hcp nickel [P63/mmc], sheared by +0.75% between the [0001] and [1-100] axes by rev-vdW-DF2 -> net magnetization 0.61 μ_B/atom [measured: unstrained Ni (fcc, Fm-3m): saturation moment per atom 0.6 μB]
MnPd [P4/mmm], at a pressure of 3 GPa by PBEsol (remark: not the ground state; doubtful: the average over energy may be far from the value at the Fermi level itself, and can even change the other way) -> DOS within ~0.2 eV of EF 0.519 states/eV per atom
Co4PtCu [P-6] by LDA -> orbital part of the moment on the most strongly magnetic element 0.071 μB, Poisson's ratio from the Hill-averaged bulk and shear moduli 0.332, polycrystalline P-wave velocity 5.589 km s⁻¹, isotropic aggregate VS 2.805 km s⁻¹, Debye temperature ΘD from the average sound velocity 420.1 K
BrI [Cmcm], biaxial ε∥ = -3%, (001) plane by PET-MAD-S 1.6+D3(BJ) (machine-learned potential) (remark: doubtful: it relaxed to a cell whose proportions differ from the given one's by over 8%) -> volume per atom 35.3 Å³/atom
Ir5Ni [Amm2] by MACE-MPA-0 (machine-learned potential) -> volume per atom 14.0 Å³/atom
Kr (krypton) [Fm-3m] by B3LYP -> calculated band gap 8.82 eV [measured: Kr (solid, Fm-3m): band gap 11.7 eV]
Hf6Bi2P [P-62m] by LDA -> DOS within ~0.2 eV of EF 0.724 states/eV per atom
LaBiS [P4/nmm], biaxial ε∥ = -2.4%, (001) plane by LAK (remark: doubtful: the k-mesh, or the interpolation on it, may be too coarse) -> DOS within ~0.2 eV of EF 0.084 states/eV per atom
Ag2ZnSiSSe3 [Cm], biaxial ε∥ = +2.4%, (001) plane by PBEsol -> volume per atom 23.3 Å³/atom
CH7P7O4 [Pc], biaxial ε∥ = -1%, (100) plane by HSE06+D3 (remark: doubtful) -> directional harmonic mean hole mass ⟨1/mh*⟩⁻¹ 1.427 m_e
Na2AgTlF6 [R3] by PET-MAD-S 1.6 (machine-learned potential) -> lowest zone-center optical phonon frequency (negative if imaginary) 67.49 cm⁻¹
VAu3 [Pm-3m], lattice fixed to that of VPt3 by r²SCAN -> average distance from each atom to its closest neighbor 2.756 Å, avg. NN distance at the Au site (12 neighbors) 2.756 Å
V6CrMn [Cmmm] by PET-OMat-S (machine-learned potential) -> lowest zone-center optical phonon frequency (negative if imaginary) 159.9 cm⁻¹
La2NiO4 [I4/mmm], +3% uniaxial strain along [001] by r²SCAN (remark: not the ground state) -> mean lateral strain ε_lat -0.951 %
MgInCoCl6 [P312] by MACE-MPA-0 (machine-learned potential) -> B0 18 GPa
D022 niobium trialuminide, sheared by +0.75% between the [100] and [001] axes by MGGAC -> DOS within ~0.2 eV of EF 0.148 states/eV per atom